| formula | space group | case | theory | remark | result |
|---|---|---|---|---|---|
| MnInGaS4 | P3m1 | - | r²SCAN+U+rVV10 | - | density 4.02 g/cm³; energy above competing phases 105 meV/atom; states at Fermi level 0.05 per eV per atom |
| LiSiSe2 | P2/m | - | the study of doping limits (r²SCAN, against HSE06's band edges) | - | n-type doping limit below the conduction-band bottom 0.54 eV; p-type doping limit above the valence-band top 0.24 eV; lower doping limit 0.24 eV |
| high-pressure cubic PdF2 | - | - | r²SCAN0 | - | largest atomic moment 1.50 μB; magnetisation 0.00 T; lead of parallel spins over the best other order -34 meV per magnetic atom |
| Cu(NO3)2 | P2_1/c | - | r²SCAN+rVV10 | - | barrier to sliding 4.62 meV/Å²; barrier to sliding, at the harder gap if there are two 4.62 meV/Å² |
| Sr2NbO4 | Cmce | - | DFT-r2SCAN | - | shear modulus 63 GPa; Young's modulus 164 GPa |
| K4Ge3Si16B4 | P-43n | - | DFT-r2SCAN | - | shear modulus 73 GPa; Young's modulus 170 GPa |
| Ag3TaTe3Se | R3m | Hf on the Ta site | a hydrogen-like model (on r²SCAN's band mass) | a hydrogen-like estimate | defect's acceptor level, above the valence-band top 0.16 eV; defect's deepest level, from the nearer band edge 0.16 eV |
| MgNi3B2 | P6222 | (10-10) surface | RPBE | - | adsorption energy of C by RPBE 1.82 eV |
| NaCa3SbO6 | R-3c | - | DFT-HSE06 | - | calculated band gap 5.2 eV |
| ErCl2 | P6_3/mmc | - | r²SCAN+D4 | - | shear modulus 14 GPa; Young's modulus 36 GPa |
| Bi2MnO4 | P4_2/mbc | - | r²SCANh | - | energy of formation -1.5 eV per atom |
| HfNi15Cu14H16 | P4 | - | DFT-r2SCAN | - | net moment 0.0 μB per atom |
| SrRh3O6 | P2_1/m | - | DFT-r2SCAN | - | volume 14 Å³ per atom |
| Ti2MoCo6Ni3 | R3m | - | DFT-r2SCAN | - | largest atomic moment 0.99 μB; magnetisation 0.33 T; size of the spin polarisation at Fermi level 38 %; lead of parallel spins over the best other order 6 meV per magnetic atom |
| Cu4Ge3O8(AsO4) | Pmm2 | - | DFT-r2SCAN | - | energy of formation -1.2 eV per atom |
| Hg(NO3)2 | P4_2/nmc | - | r²SCAN+D4 | - | volume 15 Å³ per atom |